{"formula": "CaMg3Ir", "sg": "P21/m", "xc": "DFT (r2SCAN)", "interband ε2 (0.5 eV)": 82, "interband ε2 (0.75 eV)": 53, "interband ε2 (1 eV)": 40, "interband ε2 (1.25 eV)": 30, "interband ε2 (1.5 eV)": 19, "interband ε2 (2 eV)": 12}
{"formula": "Lu2Au2Sn", "sg": "P42/mnm", "xc": "DFT (r2SCAN)", "interband ε2 (3 eV)": 14, "interband ε2 (5 eV)": 5.5}
{"formula": "tetragonal intermetallic Sr2Zn3InSn4", "sg": "P-4m2, No. 115", "xc": "DFT (r2SCAN)", "interband ε2 (0.5 eV)": 17, "interband ε2 (0.75 eV)": 12, "interband ε2 (1 eV)": 13, "interband ε2 (1.25 eV)": 16, "interband ε2 (1.5 eV)": 20, "interband ε2 (2 eV)": 27}
{"formula": "tetragonal intermetallic MgNb2Co2", "sg": "P4/mbm, No. 127", "xc": "DFT (r2SCAN)", "interband ε2 (0.5 eV)": 62, "interband ε2 (0.75 eV)": 41, "interband ε2 (1 eV)": 36, "interband ε2 (1.25 eV)": 34, "interband ε2 (1.5 eV)": 32, "interband ε2 (2 eV)": 28}
{"formula": "tetragonal yttrium nickel gold carbide Y2NiAuC", "sg": "P4/mmm, No. 123", "xc": "DFT (r2SCAN)", "interband ε2 (0.5 eV)": 36, "interband ε2 (0.75 eV)": 25, "interband ε2 (1 eV)": 20, "interband ε2 (1.25 eV)": 16, "interband ε2 (1.5 eV)": 15, "interband ε2 (2 eV)": 12}
{"formula": "tetragonal intermetallic Ta2Ru3Zn", "sg": "P4/mmm, No. 123", "xc": "DFT (r2SCAN)", "interband ε2 (3 eV)": 27, "interband ε2 (5 eV)": 13}
{"formula": "SrPdSnSb", "sg": "Cmcm", "xc": "r2SCAN+rVV10", "interband ε2 (0.5 eV)": 41, "interband ε2 (0.75 eV)": 35, "interband ε2 (1 eV)": 33, "interband ε2 (1.25 eV)": 22, "interband ε2 (1.5 eV)": 16, "interband ε2 (2 eV)": 16}
{"formula": "tetragonal niobium silicide Nb2Si", "sg": "I4/mcm, No. 140", "xc": "DFT (r2SCAN)", "interband ε2 (0.5 eV)": 75, "interband ε2 (0.75 eV)": 45, "interband ε2 (1 eV)": 32, "interband ε2 (1.25 eV)": 30, "interband ε2 (1.5 eV)": 27, "interband ε2 (2 eV)": 27}
{"formula": "SrCaRhCu", "sg": "Amm2", "xc": "DFT (r2SCAN)", "interband ε2 (3 eV)": 9.9, "interband ε2 (5 eV)": 3.3}
{"formula": "orthorhombic intermetallic Zr6NbIr5", "sg": "Cmmm, No. 65", "xc": "DFT (r2SCAN)", "interband ε2 (3 eV)": 15, "interband ε2 (5 eV)": 13}
{"formula": "NdP", "sg": "Fm-3m", "xc": "DFT (r2SCAN)", "interband ε2 (3 eV)": 8.6, "interband ε2 (5 eV)": 8.6}
{"formula": "SrAgIn5", "sg": "P4/mmm", "xc": "DFT (r2SCAN)", "interband ε2 (0.5 eV)": 75, "interband ε2 (0.75 eV)": 57, "interband ε2 (1 eV)": 47, "interband ε2 (1.25 eV)": 39, "interband ε2 (1.5 eV)": 31, "interband ε2 (2 eV)": 17}
{"formula": "tetragonal lanthanum nickel copper arsenide La2Ni3CuAs4", "sg": "P-4m2, No. 115", "xc": "DFT (r2SCAN)", "interband ε2 (3 eV)": 12, "interband ε2 (5 eV)": 8.2}
{"formula": "monoclinic Pt8SiB2", "sg": "C2/m, No. 12", "xc": "DFT (r2SCAN)", "interband ε2 (0.5 eV)": 107, "interband ε2 (0.75 eV)": 58, "interband ε2 (1 eV)": 37, "interband ε2 (1.25 eV)": 29, "interband ε2 (1.5 eV)": 22, "interband ε2 (2 eV)": 21}
{"formula": "tetragonal intermetallic Sc4CoPt3", "sg": "I4/mmm, No. 139", "xc": "DFT (r2SCAN)", "interband ε2 (3 eV)": 7.5, "interband ε2 (5 eV)": 13}
{"formula": "monoclinic intermetallic In3SnBi4", "sg": "C2/m, No. 12", "xc": "r2SCAN+rVV10", "interband ε2 (0.5 eV)": 172, "interband ε2 (0.75 eV)": 104, "interband ε2 (1 eV)": 60, "interband ε2 (1.25 eV)": 42, "interband ε2 (1.5 eV)": 33, "interband ε2 (2 eV)": 25}
{"formula": "tetragonal intermetallic La3PdZn2", "sg": "P4/mmm, No. 123", "xc": "DFT (r2SCAN)", "interband ε2 (0.5 eV)": 59, "interband ε2 (0.75 eV)": 50, "interband ε2 (1 eV)": 36, "interband ε2 (1.25 eV)": 25, "interband ε2 (1.5 eV)": 23, "interband ε2 (2 eV)": 17}
{"formula": "orthorhombic intermetallic In3Ga8Al3", "sg": "Immm, No. 71", "xc": "DFT (r2SCAN)", "interband ε2 (0.5 eV)": 224, "interband ε2 (0.75 eV)": 155, "interband ε2 (1 eV)": 120, "interband ε2 (1.25 eV)": 89, "interband ε2 (1.5 eV)": 61, "interband ε2 (2 eV)": 28}
{"formula": "tetragonal intermetallic Y4AgAl3", "sg": "P4/mmm, No. 123", "xc": "DFT (r2SCAN)", "interband ε2 (0.5 eV)": 32, "interband ε2 (0.75 eV)": 25, "interband ε2 (1 eV)": 30, "interband ε2 (1.25 eV)": 27, "interband ε2 (1.5 eV)": 29, "interband ε2 (2 eV)": 27}
{"formula": "MgPd5Al2", "sg": "Pbam", "xc": "DFT (r2SCAN)", "interband ε2 (3 eV)": 9.2, "interband ε2 (5 eV)": 5.1}
{"formula": "orthorhombic lanthanum rhodium arsenide LaRhAs2", "sg": "Cmcm, No. 63", "xc": "DFT (r2SCAN)", "interband ε2 (3 eV)": 12, "interband ε2 (5 eV)": 9.1}
{"formula": "monoclinic intermetallic MgPt2Sn2", "sg": "C2/m, No. 12", "xc": "DFT (r2SCAN)", "interband ε2 (0.5 eV)": 23, "interband ε2 (0.75 eV)": 17, "interband ε2 (1 eV)": 18, "interband ε2 (1.25 eV)": 23, "interband ε2 (1.5 eV)": 25, "interband ε2 (2 eV)": 17}
{"formula": "tetragonal intermetallic Zr2Au", "sg": "I4/mmm, No. 139", "xc": "DFT (r2SCAN)", "interband ε2 (0.5 eV)": 52, "interband ε2 (0.75 eV)": 52, "interband ε2 (1 eV)": 30, "interband ε2 (1.25 eV)": 27, "interband ε2 (1.5 eV)": 33, "interband ε2 (2 eV)": 26}
{"formula": "cubic yttrium silicide Y4Si3", "sg": "I-43d, No. 220", "xc": "DFT (r2SCAN)", "interband ε2 (3 eV)": 10, "interband ε2 (5 eV)": 7.7}